Simulation summary

| crystal | space group | case | theory | remark | result | experiment |
|---|---|---|---|---|---|---|
| (10-10)-oriented Zr3IrGa5 surface | No. 189 | 17.2 Å thin film | HSE06 hybrid DFT | - | E_vac − E_F 3.59 eV | - |
| LaY2Lu3N6 | No. 12 | - | TASK | doubtful | average electron effective mass 0.25 m0 | - |
| IrZnGa | No. 189 | V_Ga^{0}, 27-atom simulation cell | r2SCAN+SOC | - | D(E) averaged from about 0.4 eV below to about 0.4 eV above E_F 0.371 states/eV per atom | - |
| Ti5Cu | Cmmm | (100) surface, 4.0 Å film | r2SCAN meta-GGA | - | D(E) averaged from about 0.2 eV below to about 0.2 eV above E_F 1.348 states/eV per atom | - |
| Ca3Ir2B | No. 15 | V_Ca^{0} (3-fold site), 24-atom simulation cell | HISS | - | D(E) averaged from about 0.4 eV below to about 0.4 eV above E_F 0.321 states/eV per atom | - |
| hexagonal molybdenum monophosphide | - | F_P, 5.56% F-doped | r2SCAN meta-GGA | - | a-axis lattice constant 3.216 Å; length of lattice vector c 3.208 Å; average distance from the impurity site to the 6 nearest atoms 2.515 Å; ΔV_atom/V_atom -0.365 % | - |
| CaCO3 (calcium carbonate) | No. 2 | - | r2SCAN meta-GGA | - | formation enthalpy -2.45 eV/atom | CaCO3 (limestone (calcite), R-3c): formation enthalpy = -1206.9 kJ/mol (298.15 K) |
| (010)-oriented Sc2FeSi2 surface | No. 12 | 3.9 Å thin film | HSE06 hybrid DFT | - | theoretical electronic band gap 0.00 eV | - |
| (010)-oriented Zr4Ta2C5 surface | No. 12 | 9.7 Å thin film | DFT (PBEsol) | - | E_vac − E_F 3.36 eV | - |
| Zr2Ti3Si4 | No. 14 | Ge_Si (next to 1 Si, 5 Ti and 3 Zr), 1 out of 16 | r2SCAN+SOC | doubtful: it includes the strain energy of another functional's geometry | ΔE_sub 0.23 eV | - |
| CaScSe2 | R-3m | (11-20) surface, 7.9 Å film | PET-MAD-S 1.6 (machine-learned potential) | - | surface energy σ 0.90 J/m^2 | - |
| (11-20)-oriented SrAgCu surface | No. 187 | 13.4 Å thin film | DFT (PBEsol) | - | surface energy σ 0.86 J/m^2 | - |
| Ti2MnTe6 | - | V_Ti^{0} in a sheet, 27-atom simulation cell | r2SCAN meta-GGA | - | E_vac − E_F 4.92 eV | - |
| Cu7Zn | Fm-3m | neutral Cu vacancy (next to 10 Cu and 2 Zn), 32-atom cell, Cu-rich | vdW-DF | doubtful: it includes the strain energy of another functional's geometry | energy of formation 0.60 eV | - |
| Ni4CuIn | No. 216 | Ag_Ni, 1 out of 16 | DFT (PBEsol) | not the ground state; doubtful | ΔE_sub 1.03 eV | - |
| (100)-oriented Pd8Au surface | No. 139 | 8.3 Å thin film | r2SCAN meta-GGA | - | D(E) averaged from about 0.2 eV below to about 0.2 eV above E_F 1.948 states/eV per atom | - |